Simulation summary

1. Ru(0001) with 1 ML of H in fcc sites, F atom (bonded to C; one of 2 alike) of intact adsorbed CF2, adsorption density 0.99 nm⁻²: PBEsol ΔSCF on r2SCAN+rVV10 geometries (remark: not checked against measurements; at best metastable, as a reacted form is lower; a bond of the surface opens) F 1s binding energy shift relative to F bonded to C in gas-phase CF₂ (work function of the adsorbate-free surface added) -4.66 eV
2. carbon in Fd3̄m, #227, substitutional tungsten atom, overall spin moment 1 μB when the defect charge is -1, 0 μB when it is -2, metastable arrangement when it is -1: DD-r2SCAN (remark: such barriers missed their lab check, and real ones can be far lower) Marcus electron-capture barrier, q = -1 2.19 eV
3. Ir(111)-(2×2)-O (fcc hollow, 1/4 ML), band of the bend of CH bonded to two C and Pt (the 5th highest in wavenumber of 6 such; one mode per cell) at the reacting site after the step Pt(MeCp)Me3 → C9H15Pt* + H* (Pt(MeCp)Me3 dissociates at a C-H bond of the ring's methyl), computational cell 1.0 nm² in area: rev-vdW-DF2 (remark: such values missed their lab check in r2SCAN+rVV10; the product may have lower forms) harmonic frequency 895 cm^-1
4. Si₃H₈* → SiH₃SiH₂* + SiH₃* on iPr-amd-precovered (1.3 nm⁻²) Ni/Si-terminated NiSi(111), 1.54 nm² cell, iPr-amd: N,N'-diisopropylacetamidinate: optB88-vdW//rev-vdW-DF2 (remark: the same calculation in rev-vdW-DF2 missed its lab check on clean surfaces' barriers; the layer rearranges into a higher form than its reference, and a lower one may exist) Ea of the reverse step, with the products adsorbed apart as the reference 2.21 eV, ETS relative to the gas-phase reactant 0.08 eV
5. SiO2 on Si0.75Ge0.25(110) strained to Si, Si dangling bond (backed by three Si, a centre of the Pb family) with added OH near the interface, 1.0 Å into the Si0.75Ge0.25 from interface 1: r²SCAN (remark: one site in one model; the site was built around H, so may be tight; a lower structure may be missing; its depth differs with its charge; not checked against measurements) reaction energy for passivation exchanging atoms with gas-phase O₂ and H₂, Fermi level at mid-gap of Si₀.₇₅Ge₀.₂₅, exothermic negative -4.21 eV, H₂O-based passivation reaction energy with 1/2 H₂ by-product (negative if exothermic), Fermi energy at mid-gap of Si₀.₇₅Ge₀.₂₅ -1.73 eV
6. a-Si:H supercell of composition H₁₂Si₁₀₈ (hydrogen atomic fraction 10%), reaction Si-H + HCl → Si-Cl + H2 of one molecule with one Si-H bond, at one representative 1.5 Å bond, attacked Si with bond lengths Si–H 1.50 Å and Si–Si 2.33, 2.35 and 2.48 Å, leaving H bonded to 1 Si: r2SCAN on r2SCAN+rVV10 geometries (remark: not checked against measurements; a learned potential made the glass; some cells of the glass have a lower form) encounter complex energy relative to the infinitely separated molecule and glass 1.05 eV
7. Ag substituting for W in amorphous W₃₉Si₂₃N₃₈, mean of the per-site values: r²SCAN (remark: not checked against measurements; a learned potential made the glass; only 1 site gave a value; sites were chosen for an easy hop of the host's atom) energy gained on bringing a W vacancy from far away to a neighbouring site 1.33 eV, activation energy offset from tungsten self-diffusion by vacancy hopping (migration energy difference minus vacancy binding energy) -1.85 eV
8. hydroxylated m-HfO₂(1̄11) with 2.3 terminal OH, 2.3 bridging OH and 2.3 H₂O per nm², surface O atom (bonded to H and 3 Hf; 1.6 Å below the adsorbate-free surface's top heavy atom) beside reacted NF3 (split into FNO (with O from the slab, with no bond to the surface) and 2 × F (on Hf)), adsorption density 0.76 nm⁻²: r2SCAN ΔSCF on r2SCAN+rVV10 geometries (remark: its lab check passed, but had no case like this; other products may be lower) EB(O 1s) (adsorbate-free surface E_vac = 0, calibrated to one experimental line) 536.67 eV, O 1s binding energy shift relative to the substrate peak 1.93 eV, initial-state contribution to the O 1s core-level shift relative to the substrate peak 0.95 eV, core-hole screening contribution to the O 1s BE shift relative to the substrate signal 0.98 eV
9. atomic H adsorbed on Mo(110) precovered with 2.3 acac per nm², 1.75 nm² cell, acac: acetylacetonate: RPBE//rev-vdW-DF2 (remark: the same calculation in rev-vdW-DF2 missed its lab check on clean surfaces; the layer has a lower arrangement that the search missed; the clean surface's cell may differ in width) change in adsorbate binding energy from the clean surface (positive = weakened, negative = strengthened) 0.17 eV
10. amorphous-phase Nb₂O₅, reaction Nb-O + HBr → Nb-Br + H-O of one molecule with one Nb-O bond, one scissile bond of 3.39 Å selected for a low-lying transition state, with 5 O around the target Nb and 2 Nb around the leaving O, whose other bonds are at 113° and 134° to it: PBE0-D3(BJ) on r2SCAN+rVV10 geometries (remark: the same calculation in r2SCAN+rVV10 missed its lab check on reaction energies; a learned potential made the glass; other bonds change too; the search is unsure in glasses with a metal; the molecule falls apart with no barrier; the attacked bond doesn't fully break; counted from a lower form of the glass) reaction energy relative to the gas-phase molecule and the pristine glass (negative = exothermic) -1.00 eV
11. Ti₂AlN in P6₃/mmc, #194, added Sn atom, on an Al site, having kicked out the Al atom: r²SCAN magnetic moment on the Sn atom 0 Bohr magnetons, relaxation volume 16.1 Å^3, closest Sn-Ti contact 2.82 Å, closest Sn-Al contact 3.03 Å
12. Si–N bond cleavage by aqueous H₂F₃⁻ in the silicon nitride cluster model Si(NH₂)F₂-N(SiH₃)₂, 3 additional explicit H₂O, etchant at 1 mol L⁻¹, associative reaction path: B3LYP-D4/C-PCM (remark: this method missed its lab check; ωB97M-V's Si-N barriers are far below those from measured etch rates) free energy rise between the two structures that determine the ωB97M-V barrier (25 °C) 39.6 kJ/mol
13. rutile germanium dioxide, germanium vacancy, overall spin moment 1 μB when the defect charge is -1, 2 μB when it is -2, metastable arrangement when it is -1: HISS (remark: may be a broken-symmetry spin state; this method missed its lab check) (-1/-2) level relative to the valence band maximum 1.98 eV, (-1/-2) level's depth below the conduction band minimum 3.06 eV
14. TiN(111), with a full layer of O in the places of the next N, and H on one O in three, Hf atom (in C8H27HfN4; bonded to 4 N, and to O of the surface) of reacted Hf(NMe2)4 (turned into C8H27HfN4 (with H3 from the slab, on O)), coverage 0.62 per nm²: r2SCAN ΔSCF on r2SCAN+rVV10 geometries (remark: not checked against measurements; an idealized termination; other products may be lower; less sure for a transition metal in a compound) ΔBE(Hf 4f7/2) + Φ(adsorbate-free surface), relative to Hf coordinated to 4 N in gaseous Hf(NMe2)4 0.35 eV, initial-state part of the Hf 4f7/2 shift (relative to Hf bonded to 4 N in gaseous Hf(NMe2)4, after adding the adsorbate-free surface's work function) 2.94 eV, final-state (screening) part of the Hf 4f7/2 shift (relative to Hf bonded to 4 N in gaseous Hf(NMe2)4, after adding the adsorbate-free surface's work function) -2.59 eV
15. the reaction Ni(acac)2* → Ni(acac)* + acac* on Al/Ni-terminated NiAl(110) precovered with 4.9 C2H5 per nm², 1.64 nm² cell, acac: acetylacetonate: rev-vdW-DF2 (remark: this method missed its lab check on clean surfaces' barriers; the layer rearranges into a higher form than its reference, and a lower one may exist; getting through the layer probably has a higher barrier; DFT didn't follow the whole path) forward barrier Ea,fwd, referenced to the adsorbed reactant 0.37 eV, ETS relative to the gas-phase reactant -0.38 eV
16. CuAu-type InGaAs₂, defect pair of an indium vacancy and a silicon substitutional on indium, In and Ga in alternate (001) planes (the real alloy is mostly random), charge -1, Cs symmetry, local vibrational mode: the highest of 3: r²SCAN mode kinetic energy fraction on the defect Si 0.83, squared amplitude of the normalised mass-weighted eigenvector on one As atom at a distance of 2.40 Å from the defect Si 0.10, squared amplitude of the normalised mass-weighted eigenvector on one As atom at a distance of 2.43 Å from the defect Si 0.04, polar angle θ of the displacement relative to c (defect Si) 82 °
17. rocksalt magnesium oxide, defect pair of a hydrogen interstitial defect and a scandium substitutional on magnesium, +1 charge state, S = 1/2, near-C3v symmetry: HSE (remark: this charge is never the stable one) total spin-up minus spin-down population of the H atoms 0.46 electrons, total spin-up minus spin-down population of the Mg atoms 0.02 electrons, total spin-up minus spin-down population of the O atoms 0.48 electrons, total spin-up minus spin-down population of the Sc atoms 0.04 electrons
18. amorphous-phase HfAl₂O₅, reaction Hf-O + H2 → Hf-H + H-O of one molecule with one Hf-O bond, transition state, typical 2.11 Å bond, attacked Hf [7 O], leaving O [2 Al, 1 Hf, 100° and 101° to the bond]: r2SCAN+rVV10 (remark: a learned potential made the glass; other bonds change too; the attacked bond doesn't fully break) imaginary-mode wavenumber with the rest of the host held rigid 105 cm^-1, Hf(attacked)–O(leaving) distance 2.35 Å, internuclear distance r between the target hafnium and the molecule's hydrogen atom that attacks it 2.13 Å, attacking hydrogen–transferred hydrogen separation 0.88 Å, distance of the transferred hydrogen atom from the leaving oxygen atom 1.33 Å
19. α-Ga2O3 in R-3c, Cl on O's site, charge +1, no free-carrier scattering, averaged over directions: r2SCAN + T-matrix and Boltzmann transport (remark: this method missed its lab check on dopants that give free carriers; the defect's scattering is probably a little low) κ_lat(300 K) at a defect concentration of 1×10¹⁷ cm⁻³ 16.3 W/m-K, lattice component of the thermal conductivity at 300 K with 1 × 10¹⁸ defects per cm³ 16.3 W/m-K, lattice heat conductivity for 1 × 10¹⁹ defects per cubic centimeter at 300 K 16.2 W/m-K, κ_latt(300 K) at a defect concentration of 1×10²⁰ cm⁻³ 14.9 W/m-K, 300 K lattice thermal conductivity at a defect density of 1E21 cm-3 9.93 W/m-K
20. (0001)-oriented wurtzite Al₀.₇₅Sc₀.₂₅N between shorted (110)-oriented vanadium electrodes, 8 cation planes thick, ordered alloy with zigzag chains of the rarer cation, bcc V strained to fit the film, single domain, planes counted from the interface that the polarization points away from: r2SCAN+rVV10 (remark: not checked against measurements; the electrode is strained by up to 5.3%; an interface reacted) mean net Bader charge on the cations of cation layer 1 1.74 e, mean net Bader charge on the cations of cation layer 2 2.26 e, mean net Bader charge on the cations of cation layer 3 2.26 e, mean net Bader charge on the cations of cation layer 4 2.26 e, mean net Bader charge on the cations of cation layer 5 2.27 e, mean net Bader charge on the cations of cation layer 6 2.26 e
21. zinc orthostannate in P4₁22, #91, rhenium substitutional on tin: HSE r_min(Re–O), charge state q = +3 1.77 Å, Re off-site displacement, q = +3 0.09 Å, r_min(Re–O), charge state q = +2 1.77 Å, Re off-site displacement, q = +2 0.06 Å, r_min(Re–O), charge state q = +1 1.89 Å, Re off-site displacement, q = +1 0.00 Å
22. bixbyite scandium oxide, aluminum substitutional on scandium, on Sc bonded to 6 O at 2.12 Å on average, magnetization 0 μB per cell at charge 0 and 1 μB per cell at charge -1: DD-r2SCAN (remark: from an extrapolated curve; such values missed their lab check) structural relaxation energy of the q = -1 state from the atomic positions of the q = 0 state 1.28 eV, dimensionless Huang–Rhys coupling constant S for the defect relaxing in charge state -1 from its charge 0 geometry 27
23. La on Ta's site in a stack of amorphous SiO2 between TaN(001) electrodes with 4.0 more O per nm², in the electrode's outer plane at interface 1, at a site bonded to 5 N + 1 O, 8.0×10¹³ per cm²: LAK (remark: one site in one model; includes another atom's leaving its site; only its sign was checked against measurements) change in n-type Schottky barrier height, ΔSBH_n (positive with rising EWF) -0.06 eV
24. amorphous indium gallium zinc oxide with an atomic ratio of In:Ga:Zn = 2:3:1, O atom (bonded to 1 In and 2 Ga; 3.22 Å from the defect) at an O vacancy (charge 0; the missing O was bonded to 2 Ga and 1 Zn; nearest metals Ga at 0.9 Å, Ga at 2.0 Å, Zn at 2.2 Å, Zn at 2.9 Å and Ga at 3.2 Å): LAK on r2SCAN geometries (remark: such values missed their lab check; a learned potential made the glass; includes a lasting rearrangement of the glass) electric quadrupole coupling constant C_Q of the O-17 nucleus 4.80 MHz
25. amorphous In-Zn oxide (In:Zn = 5:1), O atom (of a hydroxyl; neighbours Zn at 1.96 Å (which has 4 O), In at 2.21 Å (6 O), In at 2.39 Å (6 O); H at 1.009 Å; 1.01 Å from the defect) at interstitial H (charge +1; as a hydroxyl; nearest metals Zn at 2.4 Å, In at 2.6 Å, In at 2.7 Å, In at 2.8 Å and Zn at 2.8 Å), 1 eV broadening, energy scale calibrated to ZnO's measured peak: LAK with a full core hole on r2SCAN geometries (remark: not checked against measurements; a learned potential made the glass) absorption cross-section at the only O K-edge peak 1.39 Mb
26. the reaction TaCp(NH)(CO)* → TaCp(NH)* + CO* on N-terminated ε-TaN(10-11): RPBE//rev-vdW-DF2 (remark: this method puts whole depositions too far uphill) reaction energy E_rxn, non-interacting separate adsorbates 0.59 eV
27. P42/nmc tetragonal ZrO₂, Lu on 6.25% of cation sites, compensating O vacancies on 1.56% of O sites, lattice-matched to the polar phase's (111) plane under +2% biaxial strain, own minimum-energy orientation, cation disorder from a single Zr₃₀Lu₂O₆₃ SQS: GGA-PBEsol (remark: the same calculation in r2SCAN+rVV10 missed its lab check; the tetragonal cell has distorted in this method) ΔE vs. polar Pca21 film -2.3 meV per formula unit
28. AlN(0001) with three F for every four top Al atoms, recoil ejection of Al from the surface, Al kicked along the outward surface normal, bonded by 3 Al-N and 2 Al-F bonds, 1.69 Å beneath the topmost atom, 1.00 nm² supercell, T = 0 K: r2SCAN molecular dynamics (remark: not checked against measurements; it passes close to another atom) Eth for recoil ejection 17.5 eV, threshold recoil energy divided by the unrelaxed removal energy 1.30
29. gas-phase dissociation Si(CH2tBu)F3 → SiF3 + CH2tBu: CCSD(T)//ωB97X-D3(BJ) (remark: not checked against measurements) 0 K bond dissociation energy 4.25 eV
30. free-standing ZrO₂ slab (parent phase: tetragonal P42/nmc, orientation: (101), cation layers: 6), indexed on a 3.6 × 3.6 × 5.2 Å cell, bare, doped with 1 N for O and 1 F for O per 45 Å² cell, dopants in the second cation layer: r2SCAN+rVV10 (remark: not checked against measurements; the k-mesh can miss a band edge) ionisation energy at the face closer to the dopants 6.58 eV, ionization energy at the surface far from the dopants 7.14 eV, χ (dopant-side surface) 2.60 eV, EEA at the face opposite the dopant side 3.17 eV, calculated bandgap (counting any surface states) 3.98 eV
31. HfZrO4 in Pc, W on Hf's site next to Y on Zr's site, an ordered alloy, in its lowest form at each charge: HSE (remark: not checked against measurements) (+1/0) level relative to the valence band maximum 3.19 eV, ∂(ε(+1/0) − E_VBM)/∂P -4 meV/GPa, pressure coefficient of EC − ε(+1/0) 15 meV/GPa
32. W(110)/m-HfO₂(010)/W(110) (+5.6 O/nm²), added O atom (bonded to 3 W at 2.07 to 2.19 Å and 2 Hf at 2.28 to 2.78 Å; 1.3 Å outside the electrode's outer plane) at interstitial O (1.3 Å outside the electrode's outer plane) in a stack: PBEsol ΔSCF on r2SCAN geometries (remark: atoms' shifts narrowly missed their lab check; one small model of the interface; the oxide's binding energies are probably too high) O 1s XPS peak position in binding energy (EF = 0, calibrated to one measured peak) 531.37 eV